Formula, Space group, System, Theory, Result
pyrite-type magnesium peroxide, -, "boron dopant on an oxygen site, 6.25% B substitution", mTASK, net magnetic moment of the simulation cell (spin only) 1 μ_B; largest local magnetic moment (spin contribution) 0.128 μ_B
YRuSn2, #63, -, PET-OMat-S (machine-learned potential), lowest optical-branch frequency at the BZ center (negative for an imaginary mode) 72.58 cm^-1
La8Au6LiCu, #42, -, PET-OMat-S (machine-learned potential), enthalpy of formation -0.6 eV/atom
MnGa2S2Se2, #5, "lead dopant on a gallium site (site 1 of 2), 1 in every 10 substituted", r²SCAN+rVV10, net magnetic moment of the simulation cell (spin only) 24 μ_B; largest local magnetic moment (spin contribution) 4.386 μ_B